- hexagonal La2O3 (space group P-3m1), interstitial O next to interstitial O, charge -1, spin 1/2, about C1 symmetry, nucleus: La with 7 O at 2.34 to 2.75 Å, 4.83 Å from the atom with the most spin: hybrid DFT (HSE06) (remark: this charge is never the stable one; the isotropic part lacks core polarization) principal ¹³⁹La hyperfine value (smallest in size) 27.8 MHz, principal ¹³⁹La hyperfine value (middle in size) 27.9 MHz, principal ¹³⁹La hyperfine value (largest in size) 46.5 MHz
- the reaction MoO2(acac)2* + O* → MoO2(CH3C(O)CC(CH3)O)(acac)* + OH* on Mo(110) precovered with 9.1 O per nm², 1.75 nm² cell, acac: acetylacetonate: r2SCAN+rVV10//rev-vdW-DF2 (remark: the same calculation in rev-vdW-DF2 missed its lab check on clean surfaces' barriers; the clean surface's cell may differ in width) energy of the transition state less that on the clean surface, both relative to the gas 1.91 eV
- zinc-blende ZnS (space group F-43m), Na on Zn's site next to a vacancy of Zn, in its lowest form at each charge: hybrid DFT (HSE06) (remark: not checked against measurements) change in formation energy at a hydrostatic volume change of -1.5% (charge -1, Fermi level at the valence band top) 22 meV, change in formation energy at a hydrostatic volume change of +1.5% (charge -1, Fermi level at the valence band top) -43 meV, change in formation energy at -2% biaxial strain in the (001) plane in the most favourable orientation (charge -1, Fermi level at the valence band top) -258 meV, change in formation energy at +2% biaxial strain in the (001) plane in the most favourable orientation (charge -1, Fermi level at the valence band top) -251 meV, change in formation energy at -1% strain under uniaxial stress along [110] in the most favourable orientation (charge -1, Fermi level at the valence band top) -134 meV, change in formation energy at +1% strain under uniaxial stress along [110] in the most favourable orientation (charge -1, Fermi level at the valence band top) -68 meV
- Co diffusion along the Σ11 (113)[1-10] symmetric tilt grain boundary in fcc Ir: RPBE (remark: the same calculation in r2SCAN missed its lab check) activation energy including any defect formation (along [1-10]) 2.58 eV, activation energy including any defect formation (along [33-2]) 3.59 eV, activation energy in the easiest direction minus the bulk's -1.23 eV, activation energy in the easiest direction minus the bulk's, plus the segregation energy -1.33 eV
- amorphous In-Ga-Zn oxide (In:Ga:Zn = 1:1:2), O atom (bonded to 1 In and 2 Zn; 3.44 Å from the defect) at interstitial H (charge -1; as a hydroxyl; nearest metals Ga at 2.3 Å, Ga at 2.4 Å, In at 2.8 Å, In at 2.8 Å and Zn at 2.9 Å): LAK on r2SCAN geometries (remark: such values missed their lab check; a learned potential made the glass; it may ionize in a larger cell; metals trap two of the electrons, and in HSE06 such forms are almost never as stable as charge +1; includes a lasting rearrangement of the glass) quadrupole coupling C_Q of ¹⁷O 4.00 MHz
- H_O in a-InYO (In:Y = 5:1), site-averaged: r2SCAN + transition-state theory (remark: a learned potential made the glass; not checked against measurements; in r2SCAN it would probably ionise first at some sites) log10 of the lowest-barrier hop's rate per second (charge +1, from H on metal to a hydroxyl, at 100 °C) -1.5, log10 of the lowest-barrier hop's rate per second (charge +1, from H on metal to a hydroxyl, at 250 °C) 2.7, log10 of the lowest-barrier hop's rate per second (charge +1, from H on metal to a hydroxyl, at 400 °C) 5.1
- a-SiO2 with 4.1 OH/nm², reaction O-H* + O-Co(iPr-amd)* → (O)2Co* + HiPr-amd (later ligand exchange; following O-H* + Co(iPr-amd)2 → O-Co(iPr-amd)* + HiPr-amd; the grafted Co is bonded to one O of the surface; iPr-amd = N,N'-diisopropylacetamidinato), lateral cell area of 1.45 nm²: HSE06-D3(BJ)//r2SCAN+rVV10 (remark: not checked against measurements; its electronic state is in doubt; one patch of a glass that a learned potential made; the initial surface has a lower form; the reference surface isn't in its lowest form) reaction energy (to the separated products, at the best site found) 0.92 eV
- diffusion of the interstitial H along the Σ5 (310)[001] symmetric tilt grain boundary in fluorite NiSi2: DFT-PBEsol (remark: not checked against measurements) migration barrier (along [001]) 0.70 eV, migration barrier (along [1-30]) 0.67 eV, migration barrier in the easiest direction minus the bulk's 0.26 eV, migration barrier in the easiest direction minus the bulk's, plus the segregation energy -0.78 eV
- cubic Sc2O3 (space group Ia-3), Li substitutional on Sc (Li_{Sc}), substitutional site 8a, coordination number 6 with O ligands, mean bond length at the site 2.12 Å: DFT (r2SCAN) unpaired electrons (charge +2) 0.0, unpaired electrons (charge -1) 1, unpaired electrons (charge -2) 0.0
- distorted, bare (100) slab of cubic TaN, Cl atom (bonded to Ta of the surface) of reacted SiH3Cl (split into SiH2 (on N and Ta), H (on Ta) and Cl (on Ta)), θ = 0.65 nm⁻²: RPBE ΔSCF on r2SCAN+rVV10 geometries (remark: not checked against measurements; the thin slab distorts; the surface is metastable, as it has a lower form; the slab is probably too thin, so it may be 0.4 eV off; other products may be lower) core-level Cl 2p3/2 binding-energy shift (relative to Cl bonded to Si in gaseous SiH3Cl, after adding the adsorbate-free surface's work function) -4.61 eV
- orthorhombic NiSi (space group Pnma), random distribution of In on the Si sublattice, concentration 24% on the silicon sublattice, 12.0 per 100 sites overall: DFT-PBEsol (remark: a cell changed shape, which a film might not allow) typical distance from In to the nearest In 3.10 Å, typical distance from In to the nearest Si 2.85 Å, typical distance from In to the nearest Ni 2.47 Å, typical distance from Si to the nearest Si 2.70 Å, typical distance from Si to the nearest Ni 2.26 Å, typical distance from Ni to the nearest Ni 2.58 Å
- near-interfacial V_O center in the Al2O3 (amorphous)/β-Ga2O3(-201) stack, 1.4 Å into the amorphous Al2O3 from interface 1, total charge +2, reaction: H in the O vacancy + H on a nearby anion → the vacancy + H2: DFT (r2SCAN) (remark: one path at one site in one model; only H's modes are counted; not checked against measurements) zero-point correction to the forward barrier (with hydrogen) -0.127 eV, zero-point correction to the forward barrier (with deuterium) -0.090 eV, zero-point correction to the reverse barrier (with hydrogen) 0.005 eV, zero-point correction to the reverse barrier (with deuterium) 0.004 eV, zero-point correction to the reaction energy (with hydrogen) -0.132 eV, zero-point correction to the reaction energy (with deuterium) -0.093 eV
- zinc blende GaN with Ca on 4.17% of the cation sites and Ge on 4.17% of the cation sites, stress-free, one quasi-random Ga44Ca2Ge2N48 cell: r2SCAN+rVV10 mean Bader charge of Ga 1.65 e, mean Bader charge of Ge 2.05 e, mean Bader charge of Ca 1.42 e, mean Bader charge of N -1.66 e
- AlI3 adsorbed on Al-terminated Al3Ti(110) precovered with 8.6 Br per nm², 1.4 nm² cell: rev-vdW-DF2 (remark: the surface itself rearranges; the layer rearranges into a lower form than its reference; an adsorbed state may be short-lived; it may split as it lands; the layer has a lower arrangement that the search missed; may include a further rebuilding of the surface) longest Al-I bond length within the adsorbate 2.53 Å
- BeTe (space group F-43m), in tension along [100], other stresses relaxed: DFT (r2SCAN) (remark: not checked against measurements; approximate; only a few wavevectors were tested) true stress at the first instability (by a soft phonon) 20.7 GPa, engineering tensile strain at the first instability 27.9 %
- interstitial B at the coincidence interface of Al-terminated θ-CuAl2(001) with Ta-terminated WC-type TaN(0001), one solute atom per 1.08 nm², matched at 3:15 surface cells, rotated by 15°, TaN strained by 0.1% and -3.7%: RPBE (remark: not checked against measurements; an idealized interface, with no sites tried inside the TaN) segregation energy from an interstitial site in bulk CuAl2 (negative if bound) (most stable site) -0.57 eV
- solid W(C5H5)(allyl)(CO)2, molecular crystal, space group P21/c, 8 formula units per primitive cell, hypothetical packing copied from the Cr analogue, an ordered model of a disordered crystal: rev-vdW-DF2 (remark: this method missed its lab check on differences between like compounds; this functional's sublimation energies depend on the pseudopotentials) static sublimation energy (no vibrations) 100.8 kJ/mol, sublimation enthalpy at 298 K (estimated as the static energy minus 2RT) 95.9 kJ/mol, energy to separate the crystal into unrelaxed molecules 104.1 kJ/mol, energy change of a free molecule on relaxing from its shape in the crystal -3.2 kJ/mol
- Si, substitutional Te impurity paired with interstitial Cl (Te_{Si}–Cl_{i}), ground-state structure at each charge state q: hybrid DFT (HSE06) relaxation volume (charge +1, Fermi level at the valence band top) 31.1 Å³, relaxation volume (charge +1, Fermi level at the conduction band bottom) 28.2 Å³, slope of the formation energy with tensile biaxial strain in the (001) plane (charge +1, Fermi level at the valence band top, minimum over orientations) -266 meV/%, slope of the formation energy with tensile biaxial strain in the (001) plane (charge +1, Fermi level at the valence band top, maximum over orientations) -219 meV/%, slope of the formation energy with tensile strain under uniaxial stress along [110] (charge +1, Fermi level at the valence band top, minimum over orientations) -223 meV/%, slope of the formation energy with tensile strain under uniaxial stress along [110] (charge +1, Fermi level at the valence band top, maximum over orientations) -25 meV/%
- Mg adatom on single-layer 1T-ZrS2: r2SCAN+rVV10 (remark: may depend on the cell and k-mesh) distance to the nearest S atom (at the easiest hop's saddle) 2.29 Å, height above the clean surface's outermost atom (at the easiest hop's saddle) 1.21 Å, Bader charge (at the easiest hop's saddle) 1.66 e, magnitude of its Hirshfeld spin moment (at the easiest hop's saddle) 0.02 μB
- diffusion of the pair of substitutional Co and a vacancy on Si sites along the (114)[1-10] symmetric tilt grain boundary in C11b WSi2: DFT-PBEsol (remark: not checked against measurements) migration barrier (along [1-10]) 2.37 eV, migration barrier (along [22-1]) 4.39 eV, migration barrier in the easiest direction minus the bulk's 1.99 eV, migration barrier in the easiest direction minus the bulk's, plus the segregation energy -2.73 eV
- H_i in a-Ga-Zn-O (Ga:Zn = 5:1), sample #4, 174 atoms: DD-PBE0 + transition-state theory with r2SCAN prefactors (remark: a learned potential made the glass; the activation energy is too high, to judge by measurements) log10 of the diffusivity's Arrhenius prefactor in cm²/s (charge +1, 100 to 400 °C) -1.0
- hydroxylated (-111) facet of m-HfO2 bearing 2.3 terminal and 2.3 bridging OH groups plus 2.3 adsorbed H2O per nm², surface Hf atom (bonded to 6 O, and to F of the adsorbate; 2.4 Å below the adsorbate-free surface's top heavy atom) beside reacted HF (split into F (on Hf) and H (on O)), θ = 0.76 nm⁻²: r2SCAN+rVV10 (remark: other products may be lower) shortest bond length Hf-O 2.05 Å, longest bond length Hf-O 2.20 Å, bond length Hf-F (to the adsorbate) 2.09 Å
- CdTe, Au substitutional on Cd (Au_{Cd}), spin magnetic moments of 1 and 0 μB in charge states 0 and -1, respectively: HISS (remark: such values missed their lab check) relaxation energy (charge 0, from the geometry of charge -1) 0.15 eV, Huang Rhys factor (charge 0, from the geometry of charge -1) 16, effective phonon energy (charge 0, along the 0/-1 configuration coordinate) 8 meV, relaxation energy (charge -1, from the geometry of charge 0) 0.18 eV, Huang Rhys factor (charge -1, from the geometry of charge 0) 18, effective phonon energy (charge -1, along the 0/-1 configuration coordinate) 9 meV
- fluorite CaF2, missing F atom (V_{F}), spin magnetic moments of 0 and 1 μB in charge states +1 and 0, respectively: DD-r2SCAN (remark: such values missed their lab check) relaxation energy (charge +1, from the geometry of charge 0) 2.03 eV, Huang Rhys factor (charge +1, from the geometry of charge 0) 58, effective phonon energy (charge +1, along the +1/0 configuration coordinate) 30 meV, relaxation energy (charge 0, from the geometry of charge +1) 2.09 eV, Huang Rhys factor (charge 0, from the geometry of charge +1) 55, effective phonon energy (charge 0, along the +1/0 configuration coordinate) 34 meV
- single Bi adatom at an A step (with a square microfacet) of Os(0001): RPBE energy at the step's foot relative to the terrace -1.021 eV
- amorphous mixed oxide of indium, gallium and zinc in the atomic proportions 2:1:1, O atom (bonded to 3 In and 1 Ga; to 2 In, 1 Ga and 1 Zn without the defect; 3.39 Å from the defect) at an O vacancy holding one H (charge -1; as H on metal; the missing O was bonded to 1 In, 1 Ga and 1 Zn; nearest metals Zn at 1.5 Å, Ga at 1.8 Å, In at 2.0 Å, Ga at 2.7 Å and Zn at 3.5 Å): HSE06 on r2SCAN geometries (remark: such values missed their lab check; a learned potential made the glass; the structure isn't a minimum in HSE06; it may ionize in a larger cell; metals trap two of the electrons, and in HSE06 such forms are almost never as stable as charge +1) quadrupole coupling C_Q of ¹⁷O 4.82 MHz
- the reaction Si3H8* → SiH3SiHSiH3* + H* on Ru/Si-terminated CsCl-type RuSi(110) precovered with 2.1 tmm per nm², 0.97 nm² cell, tmm: trimethylenemethane: rev-vdW-DF2 (remark: the barrier may be far too high, as the path may not begin at the reactant's lowest pose) Si-H distance in the transition state (breaking bond) 3.21 Å, magnitude of the transition state's imaginary frequency (rigid slab) 484 cm-1, net Bader charge on the adsorbate in the transition state 0.13 e, zero-point correction to the forward barrier -0.13 eV
- amorphous InGaO_x (In/Ga = 1/5), In atom (bonded to 6 O; 3.39 Å from the defect) at an O vacancy holding one H (charge -1; as H on metal; the missing O was bonded to 4 Ga; nearest metals Ga at 1.4 Å, Ga at 1.8 Å, Ga at 2.3 Å, Ga at 2.5 Å and Ga at 3.3 Å): DFT (r2SCAN) (remark: not checked against measurements; a learned potential made the glass; it may ionize in a larger cell; metals trap two of the electrons, and in HSE06 such forms are almost never as stable as charge +1; without the cell's charged background, about 0.2 eV higher per unit of positive charge; with the core hole its sign may differ) initial-state In 1s binding-energy shift (relative to its element's mean in the defect-free film) 0.22 eV, initial-state In 1s binding-energy shift (relative to the same atom without the defect) 0.18 eV
- reaction Ru(PhEt)(chd)* → Ru(PhEt)* + chd* on Ru(10-15) precovered with 5.9 CO per nm², 1.69 nm² cell, PhEt: ethylbenzene, chd: 1,3-cyclohexadiene: r2SCAN+rVV10//rev-vdW-DF2 (remark: the same calculation in rev-vdW-DF2 missed its lab check on clean surfaces' barriers; the barrier may be far too high, as the path may not begin at the reactant's lowest pose; the barrier may be far too high, as the top wasn't joined to the reactant; no saddle, as the path falls straight to the products) energy of the proposed path's top relative to the gas-phase reactant -4.54 eV
- perovskite BaZrO3:Sc,Nb (1 Sc_Zr + 1 Nb_Zr per 8 f.u.), lowest-energy config. found, stress = 0, SG C2/m, pseudocubic a ≤ b ≤ c: PBEsol on r2SCAN+rVV10 geometries (remark: not checked against measurements; its symmetry isn't settled) mean Born effective charge of O along a -2.96 e, mean Born effective charge of O along b -2.96 e, mean Born effective charge of O along c -2.94 e
- amorphous InGaO_x (In/Ga = 1/2), Ga atom (bonded to 4 O; 3.08 Å from the defect) at an O vacancy holding one H (charge -1; as H on metal; the missing O was bonded to 1 In and 2 Ga; nearest metals Ga at 1.6 Å, In at 1.7 Å, Ga at 2.1 Å, Ga at 3.2 Å and Ga at 3.8 Å): HSE06 on r2SCAN geometries (remark: such values missed their lab check; a learned potential made the glass; metals trap two of the electrons, and in HSE06 such forms are almost never as stable as charge +1) quadrupole coupling C_Q of ⁷¹Ga 19.4 MHz
- rutile GeO2, As substitutional on Ge (As_{Ge}), charge 0, spin 1/2, about D2h symmetry, nucleus: As with 6 O at 1.93 to 1.96 Å, part of the defect and with the most spin: DD-PBE0 on HSE06 geometries (remark: this charge is never the stable one; the isotropic part lacks core polarization) isotropic ⁷⁵As hyperfine coupling a 8259 MHz, axial ⁷⁵As hyperfine coupling b (A∥ = a + 2b) -3.48 MHz